Simulation summary

AuSbTe (No. 15) by HSE06+SOC => S_undoped(300 K) with DOS scattering -395 μV K⁻¹, S_undoped(600 K) with DOS scattering -278 μV K⁻¹, S_undoped(900 K) with DOS scattering -211 μV K⁻¹